Compound & Case & Theory & Binding energy from the valence band top [eV] \\
\hline
orthorhombic perovskite ScAlO₃ & 1s core orbital of oxygen & HSE06 hybrid DFT & 526.73 \\